First-principles data

## β-Si3N4(0001) with 6.0 NH2 and 6.0 NH per nm², band of the scissor of NH2 bonded to two Si (one mode per cell) at the reacting site before the step N-MoF5* + NH3 → N-MoF4(NH2)* + HF (earlier: MoF6 binds at N-H and loses F as HF; one surface proton had also moved), 1.5 nm² cell
rev-vdW-DF2 results
remark: not checked against measurements
IR intensity per cell from the dynamic dipole normal to the surface: 16 km/mol

## trimethylsilylated amorphous SiO2 (2.1 OSiMe3 nm⁻², 2.1 OH nm⁻²), band of the antisymmetric C-H stretch of CH3 bonded to Si (18 modes per cell), cell area 1.5 nm²
GGA-PBEsol results
remark: not checked against measurements; one small patch, and a learned potential made the glass; rough, from few k-points
sum of the two in-plane components of the infrared intensity per cell: 80 km/mol

## OH-terminated α-Al2O3(0001) with 15.3 bridging OH nm⁻², band of the bend of OH bonded to two Al (mixed with the rock of CH3 bonded to Si; the lower in wavenumber of 2 such; 2 modes per cell) at the reacting site after the step O-H* + SiMe2(NMe2)2 → O-SiMe2(NMe2)* + HNMe2, cell area 1.4 nm²
r2SCAN+rVV10 results
remark: not checked against measurements; the product may have lower forms; less sure, as it couples to atoms that were held
IR intensity per cell from the dynamic dipole normal to the surface: 15 km/mol

## H-terminated Si(100)-(2×1) (one H per dimer atom), band of the scissor of CH2 bonded to C and N (mixed with the antisymmetric deformation of CH3 bonded to C; antisymmetric deformation of CH3 bonded to N; 2 modes per cell) at the reacting site after the step Si-H* + Hf(NEtMe)4 → Si-Hf(NEtMe)3* + HNEtMe, cell area 1.2 nm²
rev-vdW-DF2 results
remark: not checked against measurements; the product may have lower forms
IR intensity per cell from the dynamic dipole normal to the surface: 1.7 km/mol

## clean Si0.75Ge0.25(001)-2×1, band of the scissor of SiH2 bonded to Si (mixed with the scissor of SiH2 bonded to two Si; one mode per cell) at the reacting site after the step Si2H6(g) → Si2H5* + H* (at the two atoms of one dimer (bare Si and bare Si)), 2.4 nm² cell
GGA-PBEsol results
remark: not checked against measurements; the product may have lower forms; rough, from few k-points
sum of the two in-plane components of the infrared intensity per cell: 170 km/mol

## H/diamond(111) (one H on each outermost C), band of the rock of CH3 bonded to Si (mixed with the motion of the slab's own bonds; the higher in wavenumber of 2 such; 3 modes per cell) at the reacting site after the step C-H* + SiMe3(NMe2) → C-SiMe3* + HNMe2, cell area 0.9 nm²
GGA-PBEsol results
remark: not checked against measurements; the product may have lower forms; less sure, as it couples to atoms that were held
IR intensity per cell from the dynamic dipole normal to the surface: 25 km/mol

## Ge(001)-(2×1):H surface, band of the rock of GeH2 bonded to two Ge (one mode per cell) at the reacting site before the step H* + H* → H2(g) (with both atoms from the first of two neighbouring top atoms that aren't dimerised (GeH-H and GeH-H); each site atom also has an outer H), cell area 2.6 nm²
GGA-PBEsol results
remark: not checked against measurements; rough, from few k-points
sum of the two in-plane components of the infrared intensity per cell: 36 km/mol

## hydroxylated wurtzite ZnO(0001), with 5.6 bridging OH per nm², band of the antisymmetric Si-C stretch of CH3 bonded to Si (mixed with the rock of CH3 bonded to Si; one mode per cell) at the reacting site after the step O-H* + SiMe3(NMe2) → O-SiMe3* + HNMe2, 1.1 nm² cell
r2SCAN+rVV10 results
remark: not checked against measurements; the slab has an unscreened polarization field; the product may have lower forms
IR intensity per cell from the dynamic dipole normal to the surface: 0.4 km/mol

## bare AlN(10-10), band of the Mo-O stretch of O bonded to Mo (one mode per cell) at the reacting site after the step MoO2Cl2 → MoO2Cl* + Cl*, cell area 0.9 nm²
GGA-PBEsol results
remark: not checked against measurements; the product may have lower forms; rough, from few k-points
sum of the two in-plane components of the infrared intensity per cell: 160 km/mol

## hydroxylated monoclinic HfO2(001), with 7.6 bridging OH per nm², band of the rock of CH3 bonded to Si (mixed with the antisymmetric Si-C stretch of CH3 bonded to Si; the 3rd highest in wavenumber of 3 such; 2 modes per cell) at the reacting site after the step O-H* + SiMe3(NMe2) → O-SiMe3* + HNMe2, 1.1 nm² cell
GGA-PBEsol results
remark: not checked against measurements; the product may have lower forms; rough, from few k-points
sum of the two in-plane components of the infrared intensity per cell: 1.9 km/mol

## H-covered 3C-SiC(001)-2×1, band of the Si-H stretch of SiH bonded to two C and Si (2 modes per cell) at the reacting site before the step CH3(g) + H* → CH4(g) (at a surface Si atom), 1.5 nm² cell
GGA-PBEsol results
remark: not checked against measurements
IR intensity per cell from the dynamic dipole normal to the surface: 19 km/mol

## hydroxylated β-Ga2O3(010) (5.8 terminal OH/nm², 5.8 bridging OH/nm²), band of the bend of OH bonded to Ga (the 2nd highest in wavenumber of 4 such; 2 modes per cell), cell area 1.4 nm²
GGA-PBEsol results
remark: not checked against measurements
IR intensity per cell from the dynamic dipole normal to the surface: 88 km/mol

## otherwise H-covered Si0.5Ge0.5(001)-2×1, band of the Si-Si stretch of SiH3 bonded to Si (mixed with the motion of the slab's own bonds; 2 modes per cell) at the reacting site after the step Si2H6(g) → SiH3* + SiH3* (at the two atoms of one dimer (bare Si and bare Si)), 2.5 nm² cell
GGA-PBEsol results
remark: not checked against measurements; the product may have lower forms; rough, from few k-points
sum of the two in-plane components of the infrared intensity per cell: 3.9 km/mol